Computed values

With HSE06, we obtain for substitutional lead on the hafnium site (PbHf) in 1T-HfS<sub>2</sub> in P-3m1, trigonal (remark: a lower state may be missing) a most positive stable charge state of 0.00 e.

With DD-RSH-CAM, we obtain for Ge on Sb's site in Al2SbAs in P-4m2 (an ordered alloy) (remark: this method missed its lab check) a most positive stable charge state of 0.00 e and a lower limit of the stable charge states of -1 e.

With HSE06, we obtain for substitutional iridium on the zinc site (IrZn) in MgZnO<sub>2</sub> in Pmc2<sub>1</sub>, orthorhombic (alloy with an ordered atomic arrangement) (remark: a further charge may be stable) a most positive stable charge state of 3 e.

Calculations on K on Zn's site in zinc-blende ZnS in F-43m with r2SCAN with HSE06 band edges (remark: this method missed its lab check) yield a most positive stable charge state of 1 e and a lower limit of the stable charge states of -1 e.